{"formula": "orthorhombic Fe3Ni4Pd", "sg": "Pmma", "xc": "LDA", "density of states within about 0.4 eV of the Fermi level [states/eV per atom]": 0.891, "spin polarisation near the Fermi level [%]": -51.95, "largest spin moment on one atom [μB]": 2.824}
{"formula": "monoclinic Se5Sn", "sg": "C2/m", "case": "ultrathin sheet, 2 layers thick", "xc": "HSE06+D3", "ionization potential [eV]": 6.12}
{"formula": "tetragonal GeNi3Rh4(100) surface", "sg": "I4/mmm", "case": "3.8 Å thick", "xc": "PBEsol", "surface energy [J/m²]": 2.29}
{"formula": "orthorhombic ClH2LiO", "sg": "Pmma", "xc": "r2SCAN", "lattice constant a [Å]": 5.812, "lattice constant b [Å]": 3.816, "lattice constant c [Å]": 5.036}